DFT results

| compound | space group | system | theory | remark | result | measured |
|---|---|---|---|---|---|---|
| trigonal La₂YO₃ | P-3m1 | (0001)-plane biaxial strain: -2.4% | MACE-MPA-0 (machine-learned potential) | - | softest optical mode frequency at q = 0 (negative if unstable) 97.07 cm⁻¹ | - |
| orthorhombic Hf₅Al | Cmmm | - | HSE06 | without LO-TO splitting | highest Γ-point phonon frequency 237 cm⁻¹ | - |
| scheelite ScVO₄ | - | (001)-plane biaxial strain: +0.75% | PBEsol | - | energy relative to the unstrained structure 1.205 meV per atom; average in-plane stress (tensile positive) 2.466 GPa | - |
| tetragonal CaNb₂Ru₃ | P4/mmm | - | HSE06 | doubtful: it includes the strain energy of another functional's geometry | formation energy per atom -0.34 eV per atom | - |
| orthorhombic B₃N₂P | Imm2 | - | r2SCANh | - | calculated VBM–CBM gap 1.44 eV | - |
| CsH | R3m | - | TPSS | - | calculated VBM–CBM gap 2.93 eV | CsH (Fm-3m): band gap = 4.4 eV (at zero pressure) |
| rhombohedral YPdSi₂ | R-3m | - | rSCAN | - | DOS within ~0.2 eV of E_F 0.330 states/eV per atom; average electron speed at the Fermi level 6.542 10⁵ m/s | - |
| trigonal Ti₂N | P-3m1 | shear strain of +1.2% between the [11-20] and [1-100] directions | LDA | - | DOS within ~0.2 eV of E_F 1.048 states/eV per atom; average electron speed at the Fermi level 2.181 10⁵ m/s; energy relative to the unstrained structure 0.816 meV per atom; τ 1.919 GPa | - |
| orthorhombic VNb | Cmmm | - | PBEsol+DMFT | - | highest long-lived on-site d-electron moment in the paramagnetic (PM) phase 0.423 μB; largest instantaneous d-shell moment m_inst 1.933 μB; QP mass enhancement 1.319 | - |
| CdI2-type GeI2 | P-3m1 | -0.75% biaxial strain in the (0001) plane | LDA | - | softest optical mode frequency at q = 0 (negative if unstable) 89.41 cm⁻¹ | - |
| tetragonal Li₂LaGaO₄ | I-42m | - | MACE-MPA-0 (machine-learned potential) | - | atomic volume 11.9 Å³/atom | - |
| Ga4AlAs3N2 | C2 | at 12 GPa | PET-OMAD-S (machine-learned potential) | - | atomic volume 15.5 Å³/atom | - |
| hexagonal VGe₂ | P6₂22 | - | PBEsol | - | atomic volume 14.2 Å³/atom | - |
| tetragonal ordered Cs₁.₅K₀.₅Te | P-4m2 | - | PBEsol | - | orientationally averaged effective hole mass (harmonic average) 1.735 m_e; G_Hill 4.37 GPa; E_Hill 11.68 GPa; single-crystal elastic constant C11 17.57 GPa; single-crystal elastic constant C12 10.05 GPa | - |
| trigonal Li₃YAs₂ | P-3m1 | - | PBEsol | - | bulk modulus B_0 58 GPa | - |
| Au6SnSb | Fm-3m | - | PBEsol | - | softest optical mode frequency at q = 0 (negative if unstable) 33.38 cm⁻¹; λ_e-ph 0.816; average distance an electron travels between collisions at 300 K 5.019 nm | - |